Computed values

## TiBr₄ adsorbed on the clean m-ZrO₂(-111) surface, molecular adsorbate, areal density 0.75 nm⁻²
r2SCAN+rVV10 results
d_min(Br_ads-Zr_surf): 2.92 Å
d_min(Ti_ads-O_surf): 1.74 Å
largest-magnitude change in Br-Ti bond length on adsorption (signed): 0.390 Å